Simulation summary

amorphous Al2O3 with 7.2 OH per nm², reaction O-H* + MoOCl4 → O-MoOCl3* + HCl, 1.11 nm² cell, gas at 10 Pa by transition-state theory on r2SCAN+rVV10 (remark: this method missed its lab check on sticking probabilities; includes a surface proton's move; one patch of a glass that a learned potential made; other bonds change too; the slab has a lower form) => Arrhenius activation energy of the reaction from the adsorbed state at 250 °C 0.22 eV, log10 of the prefactor of the reaction from the adsorbed state in s⁻¹ at 250 °C 13.1, log10(k/s⁻¹) from the adsorbed state at 250 °C 11.0
methylated amorphous SiO2 (a model of SiOCH), with 2.8 Si-CH3 and 1.4 OH per nm², reaction O-H* + SiH4 → O-SiH3* + H2, 1.45 nm² cell, gas at 10 Pa by transition-state theory on HSE06-D3(BJ)//r2SCAN+rVV10 (remark: r2SCAN+rVV10 missed its lab check on sticking probabilities; one patch of a glass that a learned potential made; the slab may have a lower form) => Arrhenius activation energy of the reaction from the adsorbed state at 250 °C 1.61 eV, log10(k/s⁻¹) from the adsorbed state at 250 °C -4.1, log10 of the backward rate constant (s⁻¹) at 250 °C -12.4, log10 of the reactive sticking probability at 250 °C -15.2
clean (0001) surface of ruthenium, reaction benzotriazole → C6H5N3* (with its ring open), in-plane cell area 1.01 nm², pressure of the gas 10 Pa by transition-state theory on r2SCAN+rVV10 (remark: this method missed its lab check on sticking probabilities) => Arrhenius activation energy of the reaction from the adsorbed state at 250 °C 0.18 eV, log10 of the prefactor of the reaction from the adsorbed state in s⁻¹ at 250 °C 13.4, log10(k/s⁻¹) from the adsorbed state at 250 °C 11.6, log10 of the backward rate constant (s⁻¹) at 250 °C -2.9, log10 of the reactive sticking probability at 250 °C 0.0
a-HfO2 (6.7 OH/nm²), reaction O-H* + HfCp(OMe)3 → O-Hf(C5H5)(OMe)2* + MeOH (HfCp(OMe)3 = (cyclopentadienyl)trimethoxohafnium), in-plane cell area 1.19 nm², pressure of the gas 10 Pa by transition-state theory on r2SCAN+rVV10 (remark: this method missed its lab check on sticking probabilities; one patch of a glass that a learned potential made) => Arrhenius activation energy of the reaction from the adsorbed state at 250 °C 0.82 eV, log10 of the prefactor of the reaction from the adsorbed state in s⁻¹ at 250 °C 13.7, log10(k/s⁻¹) from the adsorbed state at 250 °C 5.8, log10 of the reactive sticking probability at 250 °C 0.0
amorphous Si3N4 surface with 4.3 NH2 nm⁻² and 4.3 NH nm⁻², reaction [C2H2N3]* + HfCl4 → Cl* + [C2H2N3]HfCl3 at a full inhibitor layer of 1,2,4-triazole (bound by triazole + NH2* → C2H2N3* + NH3; 3.4 per nm²), less one molecule per cell,, in-plane cell area 1.16 nm², pressure of the gas 10 Pa by transition-state theory on optB88-vdW//r2SCAN+rVV10 (remark: not checked against measurements; from a constrained structure, not a true saddle; its edge-sharing tetrahedra may be unusually reactive; one patch of a glass that a learned potential made; the slab has a lower form; with estimated vibrations) => Arrhenius activation energy of the reaction from the adsorbed state at 250 °C 2.28 eV, log10(k/s⁻¹) from the adsorbed state at 250 °C -8.9, log10 of the backward rate constant (s⁻¹) at 250 °C 3.7, log10 of the reactive sticking probability at 250 °C -6.4
adsorbate-free Si0.5Ge0.5(100) with p(2×2) dimer buckling, reaction SiCl4 → SiCl3* + Cl*, in-plane cell area 1.22 nm², pressure of the gas 10 Pa by transition-state theory on optB88-vdW//r2SCAN+rVV10 (remark: r2SCAN+rVV10 missed its lab check on sticking probabilities; a lower path may exist; one random arrangement of the alloy; the saddle covers only part of the step; with estimated vibrations) => Arrhenius activation energy of the reaction from the adsorbed state at 250 °C 0.47 eV, log10(k/s⁻¹) from the adsorbed state at 250 °C 8.2, log10 of the backward rate constant (s⁻¹) at 250 °C -4.6, log10 of the reactive sticking probability at 250 °C -3.1
clean (111) surface of copper, reaction RuO4 → RuO3* + O* at a full inhibitor layer of pyrrole (bound by pyrrole → C4H4N* + ½ H2; 4.0 per nm²), less one molecule per cell,, in-plane cell area 1.48 nm², pressure of the gas 10 Pa by transition-state theory on r2SCAN+rVV10 (remark: not checked against measurements; with estimated vibrations) => Arrhenius activation energy of the reaction from the adsorbed state at 250 °C 1.07 eV, log10 of the prefactor of the reaction from the adsorbed state in s⁻¹ at 250 °C 13.2, log10(k/s⁻¹) from the adsorbed state at 250 °C 2.9, log₁₀ of the forward reaction rate per surface site (s⁻¹) at 250 °C, back reaction ignored 2.9
bare Mo(110), reaction Mo(C6H6)2 → C12H11Mo* + H* (by C-H scission) at a full inhibitor layer of (dimethylamino)trimethylsilane (bound by SiMe3(NMe2) → SiC5H14N* + ½ H2; 2.0 per nm²), less one molecule per cell,, 1.54 nm² cell, gas at 10 Pa by transition-state theory on rev-vdW-DF2//r2SCAN+rVV10 (remark: not checked against measurements; with estimated vibrations) => Arrhenius activation energy of the reaction from the adsorbed state at 250 °C 0.11 eV, log10(k/s⁻¹) from the adsorbed state at 250 °C 12.0, log10 of the backward rate constant (s⁻¹) at 250 °C 7.7
clean TiN(100), reaction Ru(EtCp)2 → C14H17Ru* + H* (by C-H scission, on the surface's metal atoms; Ru(EtCp)2 = bis(ethylcyclopentadienyl)ruthenium) at a full inhibitor layer of acetic acid (bound by AcOH → C2H3O2* + ½ H2; 5.6 per nm²), in-plane cell area 1.78 nm², pressure of the gas 10 Pa by transition-state theory on rev-vdW-DF2//r2SCAN+rVV10 (remark: not checked against measurements; from a constrained structure, not a true saddle; with estimated vibrations) => Arrhenius activation energy of the reaction from the adsorbed state at 250 °C 3.09 eV, log10(k/s⁻¹) from the adsorbed state at 250 °C -16.3, log10 of the reactive sticking probability at 250 °C -31.1
clean (110) surface of tungsten, reaction HfCp(OMe)3 → C8H13HfO3* + H* (by C-H scission; HfCp(OMe)3 = (cyclopentadienyl)trimethoxohafnium) at a full inhibitor layer of bis(dimethylamino)dimethylsilane (bound by SiMe2(NMe2)2 → SiC4H12N* + C2H6N*; 1.3 per nm²), less one molecule per cell,, in-plane cell area 1.48 nm², pressure of the gas 10 Pa by transition-state theory on rev-vdW-DF2//r2SCAN+rVV10 (remark: not checked against measurements; with estimated vibrations) => Arrhenius activation energy of the reaction from the adsorbed state at 250 °C 0.08 eV, log10(k/s⁻¹) from the adsorbed state at 250 °C 12.4, log10 of the backward rate constant (s⁻¹) at 250 °C 3.5, log10 of the reactive sticking probability at 250 °C 0.0
AlN(0001) with 75% of the surface Al atoms bearing NH2 and 25% bearing NH3, reaction N-H* + Ru(EtCp)(dmpd) → N-Ru(EtCp)* + Hdmpd (Ru(EtCp)(dmpd) = (2,4-dimethylpentadienyl)(ethylcyclopentadienyl)ruthenium), in-plane cell area 1.00 nm², pressure of the gas 10 Pa by transition-state theory on rev-vdW-DF2//r2SCAN+rVV10 (remark: this method missed its lab check on sticking probabilities; a higher saddle may lie on the way; crowded by its periodic images; the polar slab has an unscreened field) => Arrhenius activation energy of the reaction from the adsorbed state at 250 °C 2.64 eV, log10(k/s⁻¹) from the adsorbed state at 250 °C -12.7, log10 of the backward rate constant (s⁻¹) at 250 °C 7.1, log10 of the reactive sticking probability at 250 °C -24.9
a-MoO3 with 4.1 OH/nm² (Mo native oxide model), reaction [C4H9O3P]H* + HfCl4 → [C4H9O3P]HfCl3* + HCl at a full inhibitor layer of butylphosphonic acid (bound by BuPO3H2 + OH* → PC4H10O3* + H2O; 3.4 per nm²), in-plane cell area 1.46 nm², pressure of the gas 10 Pa by transition-state theory on optB88-vdW//r2SCAN+rVV10 (remark: not checked against measurements; a structure isn't fully relaxed; from a constrained structure, not a true saddle; one patch of a glass that a learned potential made; with estimated vibrations) => Arrhenius activation energy of the reaction from the adsorbed state at 250 °C 0.26 eV, log10(k/s⁻¹) from the adsorbed state at 250 °C 10.6